Simulation summary

monoclinic Ga$_2$V$_2$O$_7$ (gallium vanadium oxide) in C2/m was studied in DFT-HSE06 (remark: doubtful: it includes the strain energy of another functional's geometry), where its enthalpy of formation equals -2.21 eV/atom.